Calculated properties

Calculations on SrPdSn3 (I4mm) with PBEsol yield a resistivity from phonons at 300 K (in the basal plane) of 19.67 μΩ cm, a resistivity from phonons at 300 K (along c) of 31.67 μΩ cm, an electron-phonon coupling constant λ of 0.403 and an electrons' mean free path at 300 K of 8.974 nm. Calculations on AgZn2InS4 (I-42m) with PET-MAD-S 1.6 (machine-learned potential) yield a shear modulus (Hill average) of 21.36 GPa, a Young's modulus (Hill average) of 57.77 GPa, an elastic constant C11 of 80.17 GPa, an elastic constant C12 of 55.81 GPa, an elastic constant C13 of 57.34 GPa and an elastic constant C33 of 85.79 GPa.